{"compound": "Pt2Te(0001) slab", "space_group": "#194", "system": "8.7 Å slab", "method": "hybrid DFT (HSE06)", "calculated band gap Eg [eV]": 0.00}
{"compound": "CaCuZnAl", "space_group": "R3m", "system": "neutral Al vacancy, 32-atom cell, from the pure elements", "method": "hybrid DFT (HSE06)", "remark": "doubtful: it includes the strain energy of another functional's geometry", "E_f [eV]": 1.64}
{"compound": "La3Ga2Ge4", "system": "slab model of the (001) surface, ≈8-Å-thick layer with the outermost Ga substituted by In, indices in the ordered crystal's lattice basis", "method": "HISS+SOC", "calculated band gap Eg [eV]": 0.00}
{"compound": "Hf4RhCu", "space_group": "#123", "system": "Ag at the Cu position, 1-in-4 replacement", "method": "HSE12", "near-Fermi-level density of states (DOS, window half-width ≈ 0.4 eV) [states/eV per atom]": 0.417}
{"compound": "Au4AgZn2Al", "space_group": "#166", "system": "neutral Zn-on-Ag antisite defect, 32 atoms per supercell", "method": "hybrid DFT (HSE06)", "near-Fermi-level density of states (DOS, window half-width ≈ 0.4 eV) [states/eV per atom]": 0.222}
{"compound": "MnRh3Pt(010) slab", "space_group": "#11", "system": "7.6 Å slab", "method": "PET-OMat-S (machine-learned potential)", "remark": "not the ground state", "surface energy per unit area [J m⁻²]": 2.33}
{"compound": "Ca2Co2SiN", "space_group": "#71", "method": "DFT (r2SCAN)", "near-Fermi-level density of states (DOS, window half-width ≈ 0.4 eV) [states/eV per atom]": 0.486}
{"compound": "TiMo5Ge2", "space_group": "P-4m2", "method": "DFT (PBEsol)", "near-Fermi-level density of states (DOS, window half-width ≈ 0.4 eV) [states/eV per atom]": 0.461}
{"compound": "Dy2Pd2Cd", "space_group": "#127", "method": "hybrid DFT (HSE06)", "near-Fermi-level density of states (DOS, window half-width ≈ 0.2 eV) [states/eV per atom]": 0.483, "electron spin polarization in an energy window around EF [%]": 11.69, "largest local magnetic moment (spin contribution) [μ_B]": 5.063}
{"compound": "Ti4CSb2(001) slab", "space_group": "#139", "system": "14.0 Å slab", "method": "DFT (PBEsol)", "surface energy per unit area [J m⁻²]": 0.81}
{"compound": "Li3AcAsP", "space_group": "#12", "method": "r²SCAN+D3(BJ)-ATM", "mean atomic volume [Å³/atom]": 19.5}
{"compound": "TiFe2Al5(100) slab", "space_group": "#139", "system": "3.9 Å slab", "method": "DFT (PBEsol)", "remark": "doubtful", "near-Fermi-level density of states (DOS, window half-width ≈ 0.2 eV) [states/eV per atom]": 0.905}
{"compound": "MnCoPt2Ni2", "space_group": "P2/m", "system": "(001) surface, 6.3 Å film", "method": "DFT (r2SCAN)", "near-Fermi-level density of states (DOS, window half-width ≈ 0.2 eV) [states/eV per atom]": 0.533, "electron spin polarization in an energy window around EF [%]": -42.61, "largest local magnetic moment (spin contribution) [μ_B]": 3.835}
{"compound": "YCo2Ge2", "space_group": "#139", "method": "DFT (r2SCAN)", "mean atomic volume [Å³/atom]": 15.5}
{"compound": "BaZrP2", "space_group": "#166", "system": "neutral interstitial Li, 28-atom cell, chemical potentials of the pure elements", "method": "r²SCAN+SOC", "E_f [eV]": -0.21}
{"compound": "Y4SeS3Te2", "space_group": "#5", "method": "LAK", "remark": "doubtful: it includes the strain energy of another functional's geometry", "Y2Se2Te–Y2S2Te mixing energy (Immm endmembers as reference) [meV atom⁻¹]": 5.089}
{"compound": "Mg5ZnO6", "space_group": "#155", "method": "M05-2X", "calculated width of the largest electronic gap close to EF [eV]": 7.856, "calculated HOMO-LUMO gap [eV]": 7.856}
{"compound": "Zr2SiGeO8", "space_group": "#119", "method": "DFT (PBEsol)", "Hill shear modulus [GPa]": 92.11, "E_Hill [GPa]": 241.4, "single-crystal elastic constant C11 [GPa]": 377.1, "single-crystal elastic constant C12 [GPa]": 76.11, "single-crystal elastic constant C13 [GPa]": 145.6, "single-crystal elastic constant C33 [GPa]": 447.0}
{"compound": "FeCoSi(010) slab", "space_group": "#62", "system": "3.7 Å slab", "method": "DFT (r2SCAN)", "near-Fermi-level density of states (DOS, window half-width ≈ 0.2 eV) [states/eV per atom]": 0.615, "electron spin polarization in an energy window around EF [%]": -52.46, "largest local magnetic moment (spin contribution) [μ_B]": 2.778}
{"compound": "Hf3PdNiAuAl3", "space_group": "#143", "method": "rMS-RPBEl", "near-Fermi-level density of states (DOS, window half-width ≈ 0.4 eV) [states/eV per atom]": 0.528}
{"compound": "Zr6RuIn(10-10) slab", "space_group": "#148", "system": "7.0 Å slab", "method": "DFT (PBEsol)", "near-Fermi-level density of states (DOS, window half-width ≈ 0.2 eV) [states/eV per atom]": 1.300}
{"compound": "RuPd2NiGe2", "space_group": "P42/nmc", "system": "(001) surface, 19.1 Å film", "method": "hybrid DFT (HSE06)", "remark": "doubtful: it includes the strain energy of another functional's geometry", "surface energy per unit area [J m⁻²]": 1.28}
{"compound": "CoNi2Cu5", "space_group": "R3m", "system": "(11-20) surface, 5.0 Å film", "method": "r²SCAN+rVV10", "remark": "doubtful: it includes the strain energy of another functional's geometry", "surface energy per unit area [J m⁻²]": 2.40}
{"compound": "cobalt pyrovanadate(010) slab", "space_group": "#12", "system": "8.5 Å slab", "method": "SevenNet-0 (machine-learned potential)", "surface energy per unit area [J m⁻²]": 0.48}